DFT results

| formula | system | theory | remark | Hf 4f7/2 CLS relative to the substrate component [eV] |
|---|---|---|---|---|
| monoclinic HfO$_{2}$($\bar{1}$11) hydroxylated to 2.3 bridged and 2.3 terminal OH groups/nm² | surface Hf atom (bonded to 6 O, and to I of the adsorbate; 1.6 Å below the adsorbate-free surface's top heavy atom; one of 3 alike) beside intact adsorbed HfI4, surface coverage 0.76 nm⁻² | HSE06 ΔSCF on r²SCAN+rVV10 geometries | its lab check passed, but had no case like this; at best metastable, as a reacted form is lower; a bond of the surface opens; less sure for a transition metal in a compound | 0.20 |